{"formula": "fluorine-doped GeO2 in the rutile (P42/mnm) structure (F on 1.04% of O sites, 7.5×10²⁰ F atoms per cm³)", "case": "periodic array of neutral dopants, at the undoped r2SCAN lattice, site symmetry mm2", "xc": "r²SCAN", "remark": "not checked against measurements", "mean nearest-neighbour distance of fluorine [Å]": 2.034, "minimum nearest-neighbour distance of F [Å]": 2.022, "maximum nearest-neighbour distance of F [Å]": 2.057, "deviation of the fluorine position from the ideal site [Å]": 0.02, "mean undoped-host bond length at the substitution site [Å]": 1.888}
{"formula": "anatase TiO2 (I41/amd) with F/(F+O) = 0.781% (4.6×10²⁰ cm⁻³)", "case": "periodic array of neutral dopants, at the undoped r2SCAN lattice, site symmetry mm2", "xc": "r²SCAN", "remark": "not checked against measurements", "mean nearest-neighbour distance of fluorine [Å]": 2.106, "minimum nearest-neighbour distance of F [Å]": 2.054, "maximum nearest-neighbour distance of F [Å]": 2.210, "deviation of the fluorine position from the ideal site [Å]": 0.11, "mean undoped-host bond length at the substitution site [Å]": 1.951}
{"formula": "2H-WSe2 (P63/mmc) with F on 2.08% of the Se sites (6.7×10²⁰ cm⁻³)", "case": "bulk layered crystal, periodic array of neutral dopants, at the undoped r2SCAN+rVV10 lattice, site symmetry m", "xc": "r²SCAN+rVV10", "remark": "not checked against measurements; another form is close in energy, and other methods may prefer it", "mean nearest-neighbour distance of fluorine [Å]": 2.371, "minimum nearest-neighbour distance of F [Å]": 2.169, "maximum nearest-neighbour distance of F [Å]": 2.774, "deviation of the fluorine position from the ideal site [Å]": 0.49, "total magnetic moment per dopant [μ_B]": 1, "mean undoped-host bond length at the substitution site [Å]": 2.533}